Calculated properties

hexagonal lanthanum sesquioxide, H–Sr complex (H$_{i}$–Sr$_{La}$), charge 0, atom: Sr with 7 O at 2.35 to 2.97 Å and 1 H at 2.36 Å, part of the defect by r2SCAN meta-GGA => ground-state Bader charge of Sr 1.55 e
single Sr atom on freestanding monolayer 1H-MoSe$_2$ with an O_Se substitutional defect in the upper face, where it lands from above by r2SCAN+rVV10 => Bader effective charge of Sr, positive for electron loss 1.60 e, Hirshfeld-partitioned spin magnetization on Sr 0.00 μ_B, total magnetic moment 2 μ_B, shortest Sr-O distance 2.20 Å, shortest Sr-Se distance 3.13 Å, shortest Sr-Mo distance 3.52 Å
extra Sr atom in porous organosilicate glass (SiCOH) with two methyl groups to three Si, charge 0, mean over cells' lowest sites by r2SCAN meta-GGA (remark: the glass is a bond-switching model) => Bader effective charge of Sr, positive for electron loss 1.67 e, total magnetic moment 0.0 μ_B